First-principles data

- surface reaction Al(N(CH<sub>3</sub>)<sub>2</sub>)2(Me-amd)(ads) → Al(N(CH<sub>3</sub>)<sub>2</sub>)(Me-amd)(ads) + N(CH<sub>3</sub>)<sub>2</sub>(ads) on Al/Rh-terminated RhAl(110), Me-amd: N,N'-dimethylacetamidinate: RPBE//rev-vdW-DF2 (remark: the barrier may be far too high, as the path may not begin at the reactant's lowest pose) transition-state energy relative to the adsorbed reactant 0.89 eV, apparent activation barrier, referenced to the gas-phase reactant 0.75 eV
- the reaction HI* → H* + I* on Mo(110): rev-vdW-DF2 (remark: this method missed its lab check; the saddle is mainly another motion than the bond's breaking) transition-state energy relative to the adsorbed reactant 0.02 eV, apparent activation barrier, referenced to the gas-phase reactant -0.89 eV
- dissociation step *RuO<sub>3</sub>(OH) → *RuO<sub>3</sub> + *OH on the (10-15) facet of Ru: RPBE//rev-vdW-DF2 transition-state energy relative to the adsorbed reactant 0.23 eV
- dissociation step *CH<sub>2</sub>C(O)CHCCHC → *CCHCCHCO + *CH<sub>2</sub> on the (111) facet of Rh: r2SCAN+rVV10//rev-vdW-DF2 (remark: the same calculation in rev-vdW-DF2 missed its lab check; the slab's lower magnetic state isn't used) transition-state energy relative to the adsorbed reactant 1.23 eV